Computed values

hexagonal SrTa2O6 in No. 193 was studied in DFT (r2SCAN), where its theoretical minimum vertical gap between the valence and conduction bands equals 4.89 eV. Experimentally, SrTa2O6 (orthorhombic, Pnma) has a band gap of 4.4 eV.
Within DFT (r2SCAN), tetragonal Li2CrH7 in No. 139 is found to have a theoretical density of 1.79 g cm⁻³ and a cohesive energy per atom of 2.41 eV atom⁻¹.
cubic RbPbBr3 in No. 221 was studied in r2SCAN+rVV10, where its theoretical energy gap equals 1.88 eV.
tetragonal Mg4Pt3H2 in No. 139 was studied in DFT (r2SCAN), where its cell volume per atom equals 13.1 Å³/atom.
rhombohedral AgRuO3 in No. 148 was studied in DFT (r2SCAN), where its theoretical density equals 6.72 g cm⁻³, its energy above the convex hull of competing phases equals -18 meV per atom and its cohesive energy per atom equals 4.34 eV atom⁻¹.
orthorhombic CuAlSnS4 in No. 16 was studied in HSEsol, where its formation energy from the elements equals -0.72 eV atom⁻¹.
EuOsB4 in Cmmm was studied in DFT (r2SCAN), where its compression modulus equals 217 GPa.
cubic ScMgRuCu in No. 216 was studied in DFT (r2SCAN), where its compression modulus equals 114 GPa.
SrBe3O4 in P-62c was studied in evGW0 from r2SCAN, where its evGW0 direct band gap equals 7.08 eV.
tetragonal SrAl2S4 in No. 82 was studied in DFT-PBE, where its theoretical minimum vertical gap between the valence and conduction bands equals 3.87 eV.
monoclinic Rb3As7 in No. 4 was studied in r2SCAN+rVV10, where its theoretical density equals 3.91 g cm⁻³ and its cohesive energy per atom equals 2.82 eV atom⁻¹.
Within r2SCAN+rVV10, HoInS3 in R32 is found to have a formation energy from the elements of -1.54 eV atom⁻¹.
Within DFT (r2SCAN), monoclinic Li17Cr7O24 in No. 5 is found to have a formation energy from the elements of -2.20 eV atom⁻¹.
Within hybrid DFT (HSE06), cubic Rb2KGaF6 is found to have a theoretical minimum vertical gap between the valence and conduction bands of 8.43 eV.
Within HSEsol, orthorhombic La2SnTe3 in No. 49 is found to have a total magnetic moment per atom of 0.00 μB per atom.
Within RPBE against the same mixture, tetragonal LaZnSb in No. 129 (compare: mixture) is found to have a RPBE reaction energy for formation from the competing phases of 270 meV per atom.
orthorhombic BaY2NiO5 in No. 71 was studied in r2SCAN linear response, where its magnon bandwidth from linear-response theory equals 79 meV, its Curie-Weiss temperature from linear response equals -262 K and its spin-wave velocity (linear response) equals 44.9 km/s.
CaCu(CO3)2 in P-1 was studied in DFT (r2SCAN), where its shear elastic modulus equals 37 GPa and its tensile modulus equals 96 GPa.
Within r2SCAN+rVV10, monoclinic K2Ti2O3S2 in No. 12 is found to have a formation energy from the elements of -2.44 eV atom⁻¹.
Within hybrid DFT (HSE06), tetragonal LaAc3Fe4O12 in No. 137 is found to have a total magnetic moment per atom of 0.00 μB per atom.
trigonal NiMnS2 in No. 156 was studied in DFT (r2SCAN), where its maximum atomic magnetic moment μ_max equals 4.15 μB and its magnetic polarization J equals 0.55 T.
monoclinic Li2Hf3O7 in No. 11 was studied in hybrid DFT (HSE06), where its cell volume per atom equals 13.0 Å³/atom.
Th2Cd in I4/mcm was studied in r2SCAN+rVV10, where its theoretical energy gap equals 0.00 eV.
Cs2TlSrBr5 in P21 was studied in DFT (r2SCAN), where its theoretical density equals 4.55 g cm⁻³, its energy above the convex hull of competing phases equals 11 meV per atom and its cohesive energy per atom equals 3.26 eV atom⁻¹.
cubic Hf2RuPt in No. 225 was studied in DFT (r2SCAN), where its formation energy from the elements equals -0.84 eV atom⁻¹.
Within a test of r2SCAN+rVV10's magnetic order (no splitting calculated), triclinic CuCdCl4·4H2O in No. 2 is found to have a mean AM spin splitting at the HSE06 level of 0.000 eV.
Within optB86b-vdW, TlSrF5 in P4/mmm is found to have a theoretical density of 7.01 g cm⁻³ and an energy above the convex hull of competing phases of 1 meV per atom.
Co2VO4 in I41/amd was studied in r2SCAN+U, where its theoretical minimum vertical gap between the valence and conduction bands equals 0.80 eV.
orthorhombic Mg3FeH6 in No. 63 was studied in hybrid DFT (HSE06), where its theoretical energy gap equals 2.11 eV.
Within DFT-PBE, hexagonal Hf3GeB4 in No. 187 is found to have a formation energy from the elements of -0.88 eV atom⁻¹.
Within r2SCAN, of the electrons alone, at long wavelengths, monoclinic MgH2F4 in No. 14 is found to have a refraction index of 1.375 and a double refraction of 0.067.
orthorhombic Sr4CaSb4 in No. 64 was studied in r2SCAN+rVV10, where its formation energy from the elements equals -1.25 eV atom⁻¹.